{"compound": "CaLa₄Sb₄Te", "space_group": "I4/mmm", "method": "mBJ", "computed excess of the least direct gap over the band gap in mBJ [eV]": 0.02}